Relaxed structures from a DFT study of one Cr atom on free-standing monolayer 1T-SnS2 with two S vacancies, one in each face and as close as they can be

They can include metastable forms and reference structures, such as a clean host or a free molecule. Learned potentials proposed many of the starting structures, and made any amorphous part.

A slab (S30Sn16), relaxed in r2SCAN+rVV10:
46
Lattice="14.6204 0 0 -7.3102 12.6617 0 0 0 17" pbc="T T F"
S 1.012 2.736 6.75
S 4.828 2.788 6.76
S -4.436 12.171 6.751
S -0.95 5.802 6.968
S 2.78 5.892 6.978
S -2.761 8.939 6.969
S -0.819 12.124 6.979
S 8.328 2.627 7.088
S 11.826 2.579 7.104
S 10.048 5.801 7.066
S 6.439 5.9 7.088
S 0.93 8.978 7.077
S 8.145 8.954 7.105
S 4.571 9.126 7.302
S 2.878 12.059 7.302
Sn 2.957 1.708 7.875
Sn 0.922 4.723 8.334
Sn -2.76 11.1 8.335
Sn 6.445 1.592 8.431
Sn 4.6 4.787 8.432
Sn 13.729 1.54 8.505
Sn 11.888 4.729 8.503
Sn 8.242 4.759 8.547
Sn -0.936 7.901 8.458
Sn 10.039 7.931 8.502
Sn 8.198 11.121 8.508
Sn 2.705 7.874 8.572
Sn 0.861 11.068 8.572
Sn 10.065 1.561 8.667
Sn 6.383 7.937 8.667
Sn 4.349 10.953 9.125
S 4.427 0.602 9.7
S 2.734 3.534 9.7
S -0.839 3.711 9.902
S 6.376 3.682 9.927
S 0.867 6.761 9.915
S -2.742 6.859 9.938
S -1.022 10.033 9.915
S -4.516 10.08 9.903
S 8.125 0.536 10.025
S 10.067 3.721 10.035
S 4.526 6.77 10.025
S 8.255 6.859 10.035
S 2.481 9.874 10.243
S 11.744 0.489 10.25
S 6.295 9.928 10.25
